Computed values

Q: What does ωB97M-V/SMD//B3LYP-D4 with no outer waters give for the aqueous species Cu(C8H4O4)(H2O)2⁻ (T-shaped, singlet, ligand bound by 1 carboxyl O; ligand, in any protonation state: phthalate)?
A: The intrinsic atomic orbital (IAO) charge of the Cu atom is 0.72 e, the intrinsic atomic orbital charge on the phthalate ligand is -1.76 e, the ⟨q_IAO⟩ of the H₂O ligands is 0.02 e and the maximum hydrogen IAO charge is 0.441 e.

Task: estimate the GGA-PBEsol result for polar orthorhombic (Pca21) HfO2 with La on 6.25% of the cation sites and compensating vacancies on 1.56% of the O sites ((111) thin film, in-plane biaxial strain 0%, one Hf30La2O63 quasirandom supercell, homogeneous ferroelectric switching along the Pbcm path in which O²⁻ penetrates the cation planes) (remark: the same calculation in r2SCAN+rVV10 missed its lab check; real films switch at far lower fields).
Answer: homogeneous-switching coercive field from the path's steepest slope, forward 18.8 MV/cm and intrinsic coercive field from the maximum slope of the switching path, backward 17.8 MV/cm

Q: What does LAK on r²SCAN+rVV10 geometries give for 2H-MoS2 (P63/mmc) substitutionally doped with oxygen to 7.7×10²⁰ cm⁻³ (2.08% of the sulfur sites) (layered bulk, neutral dopants in a periodic supercell, undoped r2SCAN+rVV10 lattice parameters, without SOC) (remark: not checked against measurements)?
A: The energy of the K conduction-band valley above the conduction-band minimum (undoped host) is 0.040 eV and the change upon doping in the energy offset of the K conduction valley from the CBM is -0.072 eV.

Q: What does r²SCAN on HSE06 geometries give for Ca on Si's site in 4H-SiC (space group P63mc) (4H polytype, charge +1, spin 3/2, on the quasi-cubic site of Si, about Cs symmetry, nucleus: Ca with 5 C at 2.24 to 2.98 Å, part of the defect, 2.25 Å from the atom with the most spin) (remark: a state with opposed spins is lower; the ground state is unsure; the isotropic part lacks core polarization)?
A: The a_iso for calcium-43 is -3.59 MHz and the anisotropic ⁴³Ca hyperfine constant b (A∥ = a + 2b) is 0.49 MHz.

Q: What does rev-vdW-DF2 on r²SCAN+rVV10 geometries give for the reaction Si-Si + NH3 → Si-NH2 + H-Si of one molecule with one Si-Si bond in silicon-rich amorphous SiN:H network in which H makes up 13% of the atoms (Si52N56H16 cell) (at one 2.37 Å bond picked as typical, with the attacked Si bonded to 2 N and 2 Si, and the leaving Si to 1 H, 2 N and 1 Si at angles of 100°, 114° and 119° to the bond) (remark: the same calculation in r2SCAN+rVV10 missed its lab check on reaction energies; the glass is a bond-switching model; other bonds change too)?
A: The E(product) − E(empty glass) − E(free molecule) is 0.85 eV.

Q: What does optB88-vdW on rev-vdW-DF2 geometries give for an ordered monolayer of the phosphonic acid C12H24F3O3P (R-PO(OH)2 → RPO3H* + H*, R = 12,12,12-trifluorododecyl, H* on a surface anion) on clean monoclinic ZrO2(-111) (remark: not checked against measurements; a small difference, which magnifies errors; at one density or more, a proton has passed between the heads, so the equation gives their average form; at one density or more, protons moved, so the layer isn't quite the equation's product)?
A: The differential reaction energy per molecule from 2.25 to 4.51 molecules/nm² (negative = favorable) is -3.1 eV.

Q: What does optB88-vdW//rev-vdW-DF2 give for CNH on η2-CuAl(001), Al/Cu termination, axes chosen so that b < c < a (remark: the same calculation in rev-vdW-DF2 missed its lab check)?
A: The formation energy referenced to gas-phase CH4, NH3 and H2 is 2.13 eV.

Q: What does r²SCAN molecular dynamics give for the recoil ejection of Cl from the surface of initially bare Ru(0001), then modified (added Cl: 15.9 per nm²) (kick along the outward normal to the Cl atom, which has 1 Cl-Ru bond to the surface and is outermost, 0.76 nm² cell at 0 K, one trajectory after a recoil of 3.496 eV)?
A: The instantaneous Ek of Cl in the surface-normal direction at 174.78 fs is 0.25 eV.